Computed values

r²SCAN+D3(BJ) predicts that Cu2SnBr6 (R-3) (at a pressure of 2 GPa) (remark: without LO-TO splitting) has a highest-frequency Γ mode without LO–TO splitting of 220 1/cm.
DFT-r2SCAN predicts that MgHg3S2Te2 (Pm) ((001) plane strained biaxially by -0.8%) has a softest optical mode frequency at q = 0 (negative if unstable) of 11.35 1/cm.